Computed values

crystal, symmetry, case, functional, remark, defect formation energy [eV]
hexagonal Mo1 S2 Se6 W3, P-6m2, "neutral molybdenum self-interstitial, 36 atoms per supercell, pure elements as reference", GGA-PBEsol, doubtful: it includes the strain energy of another functional's geometry, 3.09
monoclinic Pd7 Pt5, Cm, "neutral platinum vacancy defect (site 1 of 5), supercell size: 36 atoms, chemical potential limit: Pd-rich", r²SCAN, -, 0.91
tetragonal F3 Li2 Rb1, I4/mmm, "neutral lithium vacancy defect, 30 atoms per supercell, pure elements as reference", BLYP, -, 6.32
LaIr3Ni2, P6/mmm, "neutral La vacancy, 36-atom cell, from the pure elements", GGA-PBEsol, -, 6.56